When CrMo2Se4Te2 in Pc, no. 7 is calculated with r²SCAN+rVV10, the stiffness matrix element C11 is 44.3 GPa, the stiffness matrix element C12 is 13.6 GPa, the stiffness matrix element C13 is 12.2 GPa, the stiffness matrix element C22 is 131 GPa, the stiffness matrix element C23 is 56.0 GPa and the stiffness matrix element C33 is 133 GPa.
We ran r²SCAN+U on K3Ni2O6Sb in C2/m, no. 12 and found that its unsigned on-site spin magnetic moment (Ni, w/ SOC) is 1.70 Bohr magnetons.
When Ag5Au5Zn2 in C2/m, no. 12 is calculated with r²SCAN, the mean ε2 over 800–2500 nm (interband only, no Drude term) is 33.
We ran r²SCAN on 119Sn Mössbauer spectroscopy of EuNa10Sn12 in I-43m, no. 217 and found that its Sn Mössbauer shift δ (w.r.t. CaSnO3 or SnO2) is 2.27 mm/s, its quadrupole splitting (QS) at the Sn site is 0.86 mm/s, its Vzz at the Sn nucleus is -9.76 ×10²¹ V/m² and its asymmetry parameter η of the Sn EFG tensor is 0.65.
When H3MgN2Rb in Pnma, no. 62 is calculated with HSE06, the calculated band gap is 3.18 eV.
When the 151Eu Mössbauer spectrum of KEu2Cl6 in P-31m is calculated with r²SCAN+rVV10, the Eu isomer shift relative to EuF3 is -5.9 mm/s.
When Ba2Fe11Ge2O22 in P-3m1 is calculated with r²SCAN+U, the Bader volume averaged over Ba sites is 22.8 Å³, the Bader volume averaged over Fe sites is 7.9 Å³, the Bader volume averaged over Ge sites is 7.9 Å³ and the Bader volume averaged over O sites is 12.6 Å³.
We ran r²SCAN+rVV10 on Br8PbSn2Sr in P2/m, no. 10 and found that its mh* along b is 0.71 m_0, its hole eff. mass (14° from c) is 0.74 m_0 and its hole effective mass at 14° from the normal to the bc plane is 1.4 m_0.
When Cr3Li4O16Sn5 in Cm, no. 8 is calculated with r²SCAN+U, the distance between the nearest lithium and oxygen atoms is 1.78 Å, the distance between the nearest chromium and oxygen atoms is 1.98 Å and the distance between the nearest tin and oxygen atoms is 2.03 Å.
We ran r²SCAN shifted to the HSE06 gap on CuH3Sr in Cmc2_1, no. 36 and found that its refractive index at 589 nm for light polarized along a is 2.48, its nb(589 nm) is 2.47 and its refractive index nc at 589 nm is 2.58.
When Ba3Bi2O9Y in P-3m1, no. 164 is calculated with r²SCAN, the reflectance at 450 nm is 18 %, the reflectance at 550 nm is 15 %, the reflectance at 633 nm is 13 % and the reflectance at 650 nm is 13 %.
When AgAs2In3S2 in P-4m2, no. 115 is calculated with GW (G₀W₀@HSE06), the quasiparticle residue at the top of the valence band is 0.75 and the spectral weight of the quasiparticle peak at the CBM is 0.78.
When C5H6N4 in P-1, no. 2 is calculated with HSE06, the calculated band gap is 4.01 eV.
When AgAuZn14 in Amm2, no. 38 is calculated with r²SCAN, the E_form is -0.02 eV atom⁻¹.
We ran r²SCAN on AuZn in P2_13, no. 198 and found that its DOS at the Fermi level (SOC included) is 0.27 per eV per atom.
We ran r²SCAN+rVV10 on C12H16FNO4 in P-1, no. 2 and found that its valence-band hole effective mass at an angle of 4° to a is 3.2 m_0 and its hole mass 9° off [011] is 19 m_0.
We ran r²SCAN+rVV10 on AgDyTe2 in P-42_1m, no. 113 and found that its Bader volume averaged over Ag sites is 23.1 Å³, its Bader volume averaged over Dy sites is 17.4 Å³ and its Bader volume averaged over Te sites is 37.8 Å³.
We ran r²SCAN on CuSe5Y6 in C2/m, no. 12 and found that its real part of the dielectric function at 633 nm is -1.1 and its imaginary dielectric function ε2(633 nm) is 7.1.
We ran r²SCAN on Rh3Sr2 in Cmce, no. 64 and found that its real part of the dielectric function at 633 nm is 0.92 and its imaginary dielectric function ε2(633 nm) is 16.
When BMgPd3 in Cc, no. 9 is calculated with r²SCAN, the E_form is -0.49 eV atom⁻¹.
When CuF8Hg2Tl in P-1, no. 2 is calculated with r²SCAN+U, the ωp is 0.61 eV, the r.m.s. Fermi speed is 2.23 ×10⁵ m/s, the resistivity–mean free path product (ρλ) is 335 ×10⁻¹⁶ Ω m², the min. plasma freq. is 0.19 eV, the max. plasma freq. is 0.95 eV and the product of resistivity and electron mean free path along the most favourable axis is 150 ×10⁻¹⁶ Ω m².
When F6RhSb in Fm-3m, no. 225 is calculated with r²SCAN, the ΔE_hull is 118 meV/atom, the cohesive energy is 3.69 eV atom⁻¹, the density ρ is 3.96 g/cc and the energy of formation including the spin-orbit interaction is -2.032 eV atom⁻¹.
When Tb3CuSiS7 in P63 is calculated with r²SCAN, the G-modulus is 39.6 GPa, the elastic modulus (E) is 101 GPa, the Poisson ratio (ν) is 0.28, the density ρ is 5.44 g/cc, the bulk modulus (K) is 75.4 GPa and the universal elastic anisotropy index is 0.25. Measurements on it find a density of 5.493 g/cm³ (hexagonal, calculated from X-ray cell).
We ran r²SCAN+rVV10 on C14H10F2N2O2 in P21/c and found that its ΔE(VB1–VB2) is 0.00 eV.